Simulation summary

We ran DFT (PBEsol) on a single Rh adatom on Rh(111) with Mn in a quarter of its top layer (remark: the added element's arrangement is assumed) and found that its distance to the closest Mn atom at the energetically most favorable site is 2.26 angstrom, its adsorption height at the most stable site, measured from the clean surface's topmost atom is 1.69 angstrom, its Bader partial charge at the energetically preferred site is -0.14 e and its magnitude of the Hirshfeld atomic spin population N↑ − N↓ of the adatom at the minimum-energy site is 0.40 μB.